Pb8Se5S3, sheet / PET-OMAD-S (machine-learned potential) (remark: doubtful: the cell and its end members may not have kept one structure) / E_mix (reference: PbSe and PbS sheets of the same type): 1.673 meV per atom
Pb₈S₇Se, 2D sheet / optB88-vdW (remark: doubtful: the cell and its end members may not have kept one structure) / E_mix (reference: PbSe and PbS sheets of the same type): 2.827 meV per atom